First-principles data

Cs<sub>5</sub>AgAs<sub>2</sub> (No. 166) by WC → Θ<sub>D</sub> (elastic) 114.1 K
HfNbCoSi<sub>2</sub> (No. 119) by DFT (LDA) → ΔH<sub>f</sub> -0.25 eV per atom
Sc<sub>4</sub>Ag<sub>2</sub>LiAl (No. 166) by r2SCAN+SOC → DOS within ~0.2 eV of E<sub>F</sub> 0.855 states/eV per atom
HfTiPd<sub>2</sub>Ge<sub>4</sub> (No. 99) by DFT (r2SCAN) → V/N 16.4 Å^3/atom
MoRu6Co (Cmm2), +0.8% uniaxial strain along [010] by DFT (r2SCAN) → maximum distance from Ru to its first-shell neighbors 2.773 angstrom, average lateral strain -0.203 %
Ni<sub>4</sub>InSn<sub>2</sub>Sb (No. 139) by GAM → V/N 18.5 Å^3/atom
HfSn3S7Te (P3m1) by TPSS (remark: doubtful: it includes the strain energy of another functional's geometry) → ΔH<sub>f</sub> -0.65 eV per atom
Zn<sub>2</sub>GeVP<sub>4</sub> (No. 82) by SevenNet-0 (machine-learned potential) → bulk modulus B<sub>0</sub> 65 GPa
InLuGe2O7 (C2/m) by MACE-MPA-0 (machine-learned potential) → ΔH<sub>f</sub> -2.31 eV per atom
Al<sub>2</sub>V<sub>3</sub>Mo<sub>2</sub> (No. 12), lattice parameters set to Hf<sub>2</sub>V<sub>3</sub>Mo<sub>2</sub> values by hybrid DFT (HSE06) (remark: doubtful: a control may not isolate what it is meant to, or may not be quite as described) → DOS within ~0.2 eV of E<sub>F</sub> 0.598 states/eV per atom
Zr<sub>3</sub>Nb<sub>3</sub>Ir<sub>2</sub> (No. 25) by SOGGA11 → DOS within ~0.2 eV of E<sub>F</sub> 0.864 states/eV per atom
Al<sub>6</sub>BAs<sub>7</sub> (No. 160), under biaxial strain of +1.5% in the (0001) plane by DFT-PBEsol (remark: doubtful: the gap is so narrow that the bands may be inverted) → electron band mass 0.08 m0
HfZrO4 (P-4m2) by GW (G₀W₀@PBE) → calculated bandgap 5.88 eV
HgZn2Te3 (Imm2) by PET-OMAD-S (machine-learned potential) (remark: without LO-TO splitting) → highest-frequency Γ mode without LO–TO splitting 185 cm⁻¹
ordered TiSe<sub>1.5</sub>Te<sub>0.5</sub> (No. 187), ε = +2.4% along [0001], all other strain components zero by r2SCAN+D3(BJ) → DOS within ~0.4 eV of E<sub>F</sub> 0.535 states/eV per atom, strain energy 0.969 meV atom⁻¹, uniaxial stress (+ tensile, − compressive) 0.701 GPa
Pd2MnGa (Fm-3m) by DFT (LDA) → magnetization M 1.01 Bohr magnetons per atom